r2SCAN meta-GGA gives the (10-10) surface of SrSb4O11 [P6322] an ionization potential (IP) of 6.89 eV.
r2SCAN+rVV10 predicts that Hg3BeS4 (001) [No. 121] has an ionization potential (IP) of 5.81 eV.
r2SCAN+rVV10 gives H-lanthanum orthoborate (11-1) an ionization potential (IP) of 6.14 eV.
r2SCAN meta-GGA predicts that the (010) surface of Zn3TeSe2 [Cc] has an ionization potential (IP) of 5.74 eV.
r2SCAN meta-GGA gives tetragonal yttrium digermanate (001) an ionization potential (IP) of 5.96 eV.
r2SCAN meta-GGA gives ZnBeO2 (102) [No. 122] an ionization potential (IP) of 6.64 eV.
r2SCAN meta-GGA gives RhSbS (100) [No. 198] an ionization potential (IP) of 5.03 eV.
r2SCAN meta-GGA gives the (010) surface of Na4GaAl2Ge3O12Br [Cc] an ionization potential (IP) of 6.19 eV.